With rev-vdW-DF2, we obtain for HCOOH on Cl-precovered Ru(0001) (5.9 Cl/nm²) (cell cross-section 1.02 nm^2) a net atoms-in-molecules (AIM) charge of the adsorbate of -0.01 e, a work function shift upon adsorption of -0.45 eV and a highest-frequency harmonic mode of the adsorbate of 3026 cm-1.
With rev-vdW-DF2, we obtain for SiH(CH3)3 adsorbed on Ir(111) precovered with 3.1 acac per nm² (1.61 nm² cell, acac: acetylacetonate) (remark: the layer has a lower arrangement that the search missed; the search may have missed a lower arrangement of the layer) a net atoms-in-molecules (AIM) charge of the adsorbate of 0.00 e, a work function shift upon adsorption of 0.15 eV and a highest-frequency harmonic mode of the adsorbate of 3017 cm-1.